Computed values

bare Ru(0001), ordered monolayer of the phosphonic acid C10H6F17O3P (R-PO(OH)2 → RPO3* + H2, R = 1H,1H,2H,2H-perfluorodecyl), 2.27 molecules per nm², 1 per cell
functional: rev-vdW-DF2
remark: this kind of calculation missed its lab check; such tilts were far too large
polar angle of the tail axis measured from the substrate normal: 56 degrees